Simulation summary

DFT-HSE06 gives a regular O atom near the interface of amorphous Al2O3 on amorphous InGaZn4O7 (3.0 Å into the amorphous Al2O3 from interface 1, total charge +1, reaction: O-H → H on another O, sought towards the channel's middle) (remark: one path at one site in one model; the top is that of the reactants' approach, before the bond breaks; not checked against measurements) a forward energy barrier of 0.25 eV and an activation energy of the reverse reaction of 1.60 eV.
r²SCAN+rVV10 on rev-vdW-DF2 geometries gives an ordered monolayer of the phosphonic acid C11H25O3P (R-PO(OH)2 → RPO3H* + ½ H2, R = undecyl) on pristine (110) face of NiAl (2-molecule cell, 3.46 molecules/nm²) (remark: this kind of calculation missed its lab check; such changes were mostly too negative) a work-function modification Δϕ due to the coating of -1.78 eV.
r²SCAN+rVV10 predicts that polar orthorhombic Hf0.5Zr0.5O2 (space group 29) with cation-site Be at 3.12% and compensating O vacancies on 1.56% of the O sublattice ((111) thin film, in-plane biaxial strain -2%, one Zr16Hf15BeO63 quasirandom supercell, homogeneous ferroelectric switching along the Pbcm path in which O²⁻ penetrates the cation planes) (remark: not checked against measurements) has a switching barrier Eb of 124.4 meV per formula unit, a ΔE between final and initial polarization states, E_final − E_initial, with dopants kept on their original sites of 5.4 meV per formula unit, a spontaneous polarization Ps (half the switched charge along c) of 63.0 μC/cm2 and an OOP spontaneous polarization of 37.6 μC/cm2.
ωB97X-D3(BJ) predicts that the transition state of the gas-phase protolysis TaH3Cp2 + HI → TaH2Cp2I + H2 (singlet PES) has a d(Ta–H) of the breaking bond of 2.63 Å, a Mayer bond index of the breaking Ta···H bond of 0.14, a d(H–I) of the breaking bond of 2.69 Å, a Mayer bond index of the breaking H···I bond of 0.00, a length of the forming Ta–I bond of 3.59 Å and a MBO(Ta···I) for the bond being formed of 0.45.